| Compound | Case | Method | Remark | Surface excess stress parallel to the cell edge of length 5.90 Å (positive values indicate tension) [N/m] | Surface stress component perpendicular to the 5.90 Å axis (positive in tension) [N/m] | Absolute value of the shear surface stress τ<sub>xy</sub> with x parallel to the 5.90 Å lattice vector [N/m] |
|---|---|---|---|---|---|---|
| a free-standing (110) film of 6 cation layers cut from rutile (P42/mnm) TiO2 | 2×1 cell, bare | r2SCAN+rVV10 | not checked against measurements | 1.55 | 2.40 | 0.01 |